{"compound": "Mg2ScTaO6", "space_group": "R3", "system": "+1.5% biaxial strain in the (0001) plane, other dimensions held", "method": "r²SCAN+rVV10", "energy relative to the unstrained cell [meV/atom]": 6.624, "mean in-plane stress, positive in tension [GPa]": 6.292}
{"compound": "cinnabar (HgS)", "space_group": "No. 154", "system": "(11-20) in-plane biaxial strain of +1.6%, no out-of-plane cell relaxation", "method": "DFT-LDA", "energy relative to the unstrained cell [meV/atom]": 2.770, "mean in-plane stress, positive in tension [GPa]": 1.214}
{"compound": "GaSb", "system": "+0.75% [110]/[001] shear strain", "method": "AM05", "energy relative to the unstrained cell [meV/atom]": 0.183, "shear stress [GPa]": 0.280}
{"compound": "delafossite AgAlO2", "space_group": "R-3m", "system": "-0.75% uniaxial strain along [1-100]", "method": "DFT (PBEsol)", "energy relative to the unstrained cell [meV/atom]": 0.607, "uniaxial stress, positive in tension [GPa]": -2.075}
{"compound": "zircon-type HfSiO4", "system": "biaxial ε∥ = +1%, (100) plane", "method": "OFR2", "energy relative to the unstrained cell [meV/atom]": 3.447, "mean in-plane stress, positive in tension [GPa]": 5.399}
{"compound": "KAgZn3O4", "space_group": "No. 8", "system": "(010) in-plane biaxial strain of +2.4%, no out-of-plane cell relaxation", "method": "MACE-MPA-0 (machine-learned potential)", "energy relative to the unstrained cell [meV/atom]": 8.397, "mean in-plane stress, positive in tension [GPa]": 3.677}
{"compound": "AlBNAs", "space_group": "No. 160", "system": "(11-20) in-plane biaxial strain of -3%, no out-of-plane cell relaxation", "method": "r2SCAN meta-GGA", "energy relative to the unstrained cell [meV/atom]": 31.19, "mean in-plane stress, positive in tension [GPa]": -14.11}
{"compound": "GeSi5", "space_group": "No. 156", "system": "biaxial ε∥ = -0.75%, (0001) plane", "method": "Tersoff (force field)", "energy relative to the unstrained cell [meV/atom]": 1.525, "mean in-plane stress, positive in tension [GPa]": -1.606}